Formula; System; Theory; Remark; Frequency of the highest harmonic H mode [1/cm]; QTAIM charge of H [e]
a-InGaZnO4 with interstitial H; charge -1, H coordinated by 2 Zn (1.67 Å, 1.76 Å), nearest-neighbour O of H at 2.56 Å; r²SCAN; "a learned potential made the glass; this method's wavenumbers just missed their lab check"; 1450; -0.45
interstitial hydrogen in amorphous indium zinc oxide (In:Zn = 1:3); charge -1, H coordinated by 2 Zn (1.61 Å, 1.92 Å), nearest-neighbour O of H at 2.67 Å; r²SCAN; "a learned potential made the glass; this method's wavenumbers just missed their lab check"; 1554; -0.43
an O vacancy holding one H in amorphous In-Ga-Zn oxide (In:Ga:Zn = 1:2:1); charge +1, with H bonded to Ga at 1.61 Å, In at 2.02 Å, and 2.67 Å from the nearest O; r²SCAN; "a learned potential made the glass; this method's wavenumbers just missed their lab check"; 1742; -0.47
V_O+H complex in a-GaZnO with Ga:Zn = 1:1; defect charge +1, H bridging Ga and Zn at 1.63 and 1.90 Å respectively, H to nearest O 2.84 Å; r²SCAN; "a learned potential made the glass; this method's wavenumbers just missed their lab check"; 1607; -0.44
H_i defect in amorphous In-Ga-Zn oxide, cation ratio In:Ga:Zn = 1:1:2; defect charge -1, H bridging Zn and Ga at 1.65 and 1.73 Å respectively, H to nearest O 2.43 Å; r²SCAN; "a learned potential made the glass; this method's wavenumbers just missed their lab check"; 1684; -0.44
H_i defect in amorphous In-Ga-Zn oxide, cation ratio In:Ga:Zn = 4:2:3; total charge -1, r(In–H) = 1.80 Å, r(H···O) = 2.54 Å to the nearest O; r²SCAN; "a learned potential made the glass; this method's wavenumbers just missed their lab check"; 1546; -0.43
O vacancy occupied by a single H atom in amorphous In-Ga-Zn-O (In:Ga:Zn = 3:1:1); defect charge -1, H bridging Zn and In at 1.80 and 1.93 Å respectively, H to nearest O 2.59 Å; r²SCAN; "a learned potential made the glass; this method's wavenumbers just missed their lab check"; 1348; -0.48
interstitial H in amorphous In-Ga-Sn oxide (In:Ga:Sn = 4:1:1); charge -1, with H bonded to In at 1.83 Å, In at 2.02 Å, and 2.49 Å from the nearest O; r²SCAN; "a learned potential made the glass; this method's wavenumbers just missed their lab check"; 1563; -0.46
O vacancy occupied by a single H atom in amorphous In-Ga-Zn-O (In:Ga:Zn = 5:1:3); charge -1, H coordinated by 2 Zn (1.65 Å, 1.65 Å), nearest-neighbour O of H at 2.65 Å; r²SCAN; "a learned potential made the glass; this method's wavenumbers just missed their lab check"; 1730; -0.45
O vacancy occupied by a single H atom in amorphous In-Ga-Zn-O (In:Ga:Zn = 3:2:1); defect charge +1, H bridging In and Zn at 1.77 and 1.93 Å respectively, H to nearest O 2.43 Å; r²SCAN; "a learned potential made the glass; this method's wavenumbers just missed their lab check"; 1668; -0.37
an O vacancy holding one H in amorphous In-Ga oxide (In:Ga = 2:1); charge -1, with H bonded to Ga at 1.75 Å, Ga at 1.79 Å, and 2.43 Å from the nearest O; r²SCAN; "a learned potential made the glass; this method's wavenumbers just missed their lab check"; 1476; -0.51
H_i defect in amorphous In-Ga-Zn oxide, cation ratio In:Ga:Zn = 1:1:4; charge -1, H coordinated by 2 Zn (1.67 Å, 1.74 Å), nearest-neighbour O of H at 2.59 Å; r²SCAN; "a learned potential made the glass; this method's wavenumbers just missed their lab check"; 1473; -0.43
an O vacancy holding one H in amorphous In-Ga-Zn oxide (In:Ga:Zn = 2:1:1); charge +1, with H bonded to In at 1.97 Å, In at 2.11 Å, Zn at 2.16 Å, and 2.61 Å from the nearest O; r²SCAN; "a learned potential made the glass; this method's wavenumbers just missed their lab check"; 1111; -0.49
V_O+H complex in a-InGaO with In:Ga = 1:1; total charge -1, r(In–H) = 1.74 Å, r(H···O) = 2.60 Å to the nearest O; r²SCAN; "a learned potential made the glass; this method's wavenumbers just missed their lab check"; 1690; -0.39
O vacancy occupied by a single H atom in amorphous In-Ga-Zn-O (In:Ga:Zn = 1:3:2); total charge -1, r(Ga–H) = 1.53 Å, r(H···O) = 2.53 Å to the nearest O; r²SCAN; "a learned potential made the glass; this method's wavenumbers just missed their lab check"; 2074; -0.37
H_i defect in amorphous In-Ga-Zn oxide, cation ratio In:Ga:Zn = 2:3:1; charge -1, H coordinated by 2 Zn (1.60 Å, 1.77 Å), nearest-neighbour O of H at 2.74 Å; r²SCAN; "a learned potential made the glass; this method's wavenumbers just missed their lab check"; 1618; -0.42
interstitial H in amorphous Ga2O3; charge -1, with H bonded to Ga at 1.60 Å, and 2.55 Å from the nearest O; r²SCAN; "a learned potential made the glass; this method's wavenumbers just missed their lab check"; 1734; -0.45
interstitial hydrogen in amorphous tin zinc oxide (Sn:Zn = 1:1); charge -1, H coordinated by 2 Zn (1.67 Å, 1.80 Å), nearest-neighbour O of H at 2.46 Å; r²SCAN; "a learned potential made the glass; this method's wavenumbers just missed their lab check"; 1502; -0.45
O vacancy occupied by a single H atom in amorphous In-Ga-Zn-O (In:Ga:Zn = 1:3:6); defect charge -1, H bridging Ga and Zn at 1.57 and 1.75 Å respectively, H to nearest O 2.31 Å; r²SCAN; "a learned potential made the glass; this method's wavenumbers just missed their lab check"; 2054; -0.45
interstitial H in amorphous Ga-Zn oxide (Ga:Zn = 5:1); charge -1, with H bonded to Ga at 1.53 Å, and 2.41 Å from the nearest O; r²SCAN; "a learned potential made the glass; this method's wavenumbers just missed their lab check"; 2059; -0.36
interstitial hydrogen in amorphous gallium zinc oxide (Ga:Zn = 2:1); defect charge -1, H bridging Zn and Ga at 1.65 and 1.69 Å respectively, H to nearest O 2.44 Å; r²SCAN; "a learned potential made the glass; this method's wavenumbers just missed their lab check"; 1598; -0.43
interstitial hydrogen in amorphous indium gallium oxide (In:Ga = 1:5); total charge -1, r(Ga–H) = 1.53 Å, r(H···O) = 2.33 Å to the nearest O; r²SCAN; "a learned potential made the glass; this method's wavenumbers just missed their lab check"; 2065; -0.36
H_i defect in amorphous In-Ga-Zn oxide, cation ratio In:Ga:Zn = 2:2:1; total charge -1, r(Ga–H) = 1.58 Å, r(H···O) = 2.68 Å to the nearest O; r²SCAN; "a learned potential made the glass; this method's wavenumbers just missed their lab check"; 1770; -0.43
interstitial hydrogen in amorphous gallium zinc oxide (Ga:Zn = 1:5); charge -1, H coordinated by 2 Zn (1.68 Å, 1.78 Å), nearest-neighbour O of H at 2.67 Å; r²SCAN; "a learned potential made the glass; this method's wavenumbers just missed their lab check"; 1343; -0.43